{"formula": "monoclinic Al8Pd2Ir", "sg": "C2/m", "xc": "r2SCAN meta-GGA", "imaginary part of the dielectric constant due to interband transitions at 0.5 eV": 65, "imaginary part of the dielectric constant due to interband transitions at 0.75 eV": 42, "imaginary part of the dielectric constant due to interband transitions at 1 eV": 30, "imaginary part of the dielectric constant due to interband transitions at 1.25 eV": 22, "imaginary part of the dielectric constant due to interband transitions at 1.5 eV": 24, "imaginary part of the dielectric constant due to interband transitions at 2 eV": 23}
{"formula": "orthorhombic AlPd4Ge", "sg": "Pmc21", "xc": "r2SCAN meta-GGA", "imaginary part of the dielectric constant due to interband transitions at 0.5 eV": 72, "imaginary part of the dielectric constant due to interband transitions at 0.75 eV": 46, "imaginary part of the dielectric constant due to interband transitions at 1 eV": 36, "imaginary part of the dielectric constant due to interband transitions at 1.25 eV": 33, "imaginary part of the dielectric constant due to interband transitions at 1.5 eV": 27, "imaginary part of the dielectric constant due to interband transitions at 2 eV": 20}
{"formula": "orthorhombic Au5PtMg6", "sg": "Immm", "xc": "r2SCAN meta-GGA", "imaginary part of the dielectric constant due to interband transitions at 3 eV": 3.5, "imaginary part of the dielectric constant due to interband transitions at 5 eV": 2.3}
{"formula": "YHfIn6", "sg": "P4/mmm", "xc": "r2SCAN meta-GGA", "imaginary part of the dielectric constant due to interband transitions at 0.5 eV": 127, "imaginary part of the dielectric constant due to interband transitions at 0.75 eV": 54, "imaginary part of the dielectric constant due to interband transitions at 1 eV": 26, "imaginary part of the dielectric constant due to interband transitions at 1.25 eV": 22, "imaginary part of the dielectric constant due to interband transitions at 1.5 eV": 29, "imaginary part of the dielectric constant due to interband transitions at 2 eV": 26}
{"formula": "orthorhombic PtZr3S", "sg": "Cmcm", "xc": "r2SCAN meta-GGA", "imaginary part of the dielectric constant due to interband transitions at 0.5 eV": 62, "imaginary part of the dielectric constant due to interband transitions at 0.75 eV": 46, "imaginary part of the dielectric constant due to interband transitions at 1 eV": 31, "imaginary part of the dielectric constant due to interband transitions at 1.25 eV": 27, "imaginary part of the dielectric constant due to interband transitions at 1.5 eV": 30, "imaginary part of the dielectric constant due to interband transitions at 2 eV": 22}
{"formula": "orthorhombic Ir5Rh", "sg": "Cmmm", "xc": "r2SCAN meta-GGA", "imaginary part of the dielectric constant due to interband transitions at 3 eV": 17, "imaginary part of the dielectric constant due to interband transitions at 5 eV": 5.1}
{"formula": "orthorhombic MoNb3Ta2", "sg": "Cmmm", "xc": "r2SCAN meta-GGA", "imaginary part of the dielectric constant due to interband transitions at 0.5 eV": 73, "imaginary part of the dielectric constant due to interband transitions at 0.75 eV": 28, "imaginary part of the dielectric constant due to interband transitions at 1 eV": 16, "imaginary part of the dielectric constant due to interband transitions at 1.25 eV": 14, "imaginary part of the dielectric constant due to interband transitions at 1.5 eV": 16, "imaginary part of the dielectric constant due to interband transitions at 2 eV": 20}
{"formula": "hexagonal CuHf6Te2", "sg": "P-62m", "xc": "r2SCAN meta-GGA", "imaginary part of the dielectric constant due to interband transitions at 0.5 eV": 63, "imaginary part of the dielectric constant due to interband transitions at 0.75 eV": 46, "imaginary part of the dielectric constant due to interband transitions at 1 eV": 38, "imaginary part of the dielectric constant due to interband transitions at 1.25 eV": 33, "imaginary part of the dielectric constant due to interband transitions at 1.5 eV": 30, "imaginary part of the dielectric constant due to interband transitions at 2 eV": 17}
{"formula": "monoclinic TaAs2", "sg": "C2/m", "xc": "r2SCAN meta-GGA", "imaginary part of the dielectric constant due to interband transitions at 3 eV": 19, "imaginary part of the dielectric constant due to interband transitions at 5 eV": 18}
{"formula": "orthorhombic Au7Ag2Cu2", "sg": "Imm2", "xc": "r2SCAN meta-GGA", "imaginary part of the dielectric constant due to interband transitions at 0.5 eV": 127, "imaginary part of the dielectric constant due to interband transitions at 0.75 eV": 44, "imaginary part of the dielectric constant due to interband transitions at 1 eV": 18, "imaginary part of the dielectric constant due to interband transitions at 1.25 eV": 10, "imaginary part of the dielectric constant due to interband transitions at 1.5 eV": 6.8, "imaginary part of the dielectric constant due to interband transitions at 2 eV": 7.0}
{"formula": "monoclinic Ga5Zn2", "sg": "C2/c", "xc": "r2SCAN meta-GGA", "imaginary part of the dielectric constant due to interband transitions at 0.5 eV": 129, "imaginary part of the dielectric constant due to interband transitions at 0.75 eV": 89, "imaginary part of the dielectric constant due to interband transitions at 1 eV": 62, "imaginary part of the dielectric constant due to interband transitions at 1.25 eV": 45, "imaginary part of the dielectric constant due to interband transitions at 1.5 eV": 34, "imaginary part of the dielectric constant due to interband transitions at 2 eV": 26}
{"formula": "cubic Rh7Ti4Ge6", "sg": "Im-3m", "xc": "r2SCAN meta-GGA", "imaginary part of the dielectric constant due to interband transitions at 3 eV": 27, "imaginary part of the dielectric constant due to interband transitions at 5 eV": 8.4}